Calculated properties

When Ge at the Ga position (site 1 of 2) in GaO$_{6}$Sc$_{3}$ (space group #148) (1 in 4) is calculated with LDA (remark: doubtful: it includes the strain energy of another functional's geometry), the substitution energy is 2.4 eV. When the (11-20) surface of HfCu2 (space group P6/mmm) (8.4 Å film) is calculated with optB88-vdW (remark: doubtful), the near-Fermi-level density of states (DOS, window half-width ≈ 0.2 eV) is 0.796 states/eV per atom. We ran HSE06 on a Fe$_{3}$Si$_{4}$(0 1 0) slab (space group #12) (9.0 Å film) and found that its near-Fermi-level density of states (DOS, window half-width ≈ 0.2 eV) is 0.281 states/eV per atom, its spin polarization P close to the Fermi level is -5.64 % and its maximum site-projected spin moment is 2.856 μ_B. We ran HSE06 on Al at the In position in tetragonal AgInS$_{2}$ (1 in 8) and found that its theoretical widest gap in the density of states around E$_{F}$ is 1.654 eV and its theoretical highest occupied to lowest unoccupied eigenvalue gap is 1.654 eV. In experiments on undoped AgInS2 (chalcopyrite, I-42d), the band gap is 1.9 eV. When Cr at the Ta position in alpha-CTa$_{2}$ (space group #164) (1 in 18) is calculated with HSE06, the near-Fermi-level density of states (DOS, window half-width ≈ 0.4 eV) is 0.253 states/eV per atom. When a BrCa$_{4}$IN$_{2}$(11$\bar{2}$0) slab (space group #166) (7.4 Å film) is calculated with r2SCAN, the electron affinity χ is 1.7 eV. We ran HSE06 on Se substituting for P (site 3 of 3) in Ga8P7As (space group Fmm2) (1 in 14) (remark: doubtful: it includes the strain energy of another functional's geometry) and found that its substitution energy is 1.1 eV. We ran PBEsol on OSiY (space group #166) and found that its bulk modulus B is 113 GPa. We ran HLE16 on a neutral vacancy on the Rb sublattice in Cl$_{4}$F$_{2}$OsRb$_{2}$ (space group #12) (36-atom cell) and found that its total spin magnetic moment of the cell is 8.985 μ_B and its maximum site-projected spin moment is 1.824 μ_B. When Br$_{2}$LuS$_{2}$Sc (space group #25) is calculated with HISS, the theoretical E$_{gap}$ is 3.7 eV. When Sb at the Pt position (site 2 of 2) in Pt$_{2}$Se$_{10}$Ta$_{2}$Zr (space group #156) (1 in 6) is calculated with rVV10, the substitution energy is 0.9 eV. When Ag$_{3}$Bi$_{2}$CsRb$_{2}$ (space group #166) is calculated with PBEsol+D3, the E$_{f}$ is -0.2 eV/atom. We ran PBEsol+DMFT on Ca2CoPt3Si4 (space group P-4m2) and found that its maximum long-time d-shell magnetic moment in the paramagnetic phase is 0.443 μ_B and its largest instantaneous d-shell moment m$_{inst}$ is 1.423 μ_B. When F$_{2}$NiPt (space group #166) is calculated with PBEsol, the near-Fermi-level density of states (DOS, window half-width ≈ 0.2 eV) is 0.506 states/eV per atom, the mean carrier speed at the Fermi energy is 4.005 10⁵ m/s, the spin polarization P close to the Fermi level is 1.25 %, the elastic constant C$_{11}$ is 155.4 GPa, the elastic constant C$_{12}$ is 64.65 GPa and the elastic constant C$_{13}$ is 2.02 GPa. When Zn substituting for Al (site 7 of 7) in Ti5Al11 (space group P4mm) (1 in 22) is calculated with PBEsol, the substitution energy is 0.3 eV. We ran r2SCAN on Ni at the Si position (3-fold site) in LaPtSi$_{2}$ (space group #15) (1 in 16) and found that its near-Fermi-level density of states (DOS, window half-width ≈ 0.4 eV) is 0.392 states/eV per atom. When Ca$_{2}$Ge$_{2}$P$_{2}$PdRh$_{3}$ (space group #5) is calculated with r2SCAN, the near-Fermi-level density of states (DOS, window half-width ≈ 0.4 eV) is 0.508 states/eV per atom and the ΔH$_{mix}$ relative to CaRh$_{2}$GeP (I4mm) and CaPd$_{2}$GeP (I4mm) is 20.33 meV atom⁻¹. We ran PBEsol on a CoNi$_{2}$Pt(1 0 0) slab (space group #139) (3.6 Å film) and found that its near-Fermi-level density of states (DOS, window half-width ≈ 0.2 eV) is 1.493 states/eV per atom, its spin polarization P close to the Fermi level is -69.01 % and its maximum site-projected spin moment is 2.028 μ_B. When a Ba$_{2}$N$_{3}$P(1 1 0) slab (space group #63) (10.9 Å film) is calculated with r2SCAN, the ionization energy is 2.4 eV. When Al$_{4}$PdSi (space group #141) is calculated with PBEsol, the cell volume per atom is 17 Å³/atom. When LaP$_{2}$Ru$_{2}$ (space group #139) is calculated with vdW-DF-cx, the near-Fermi-level density of states (DOS, window half-width ≈ 0.2 eV) is 0.492 states/eV per atom. We ran PBEsol on a neutral Ni antisite on the Hf site (15-fold site) in Hf$_{5}$IrNi$_{2}$ (space group #69) (32-atom cell, from the pure elements) and found that its E$_{f}$ is 0.9 eV. When the (100) surface of Zn5S3Se2 (space group Imm2) (3.9 Å film) is calculated with r2SCAN, the specific surface energy is 0.4 J/m^2. When a neutral Cu antisite on the Au site in Au$_{2}$Cu$_{4}$Pt (space group #139) (28-atom cell, from the pure elements) is calculated with r2SCAN, the E$_{f}$ is 0.3 eV.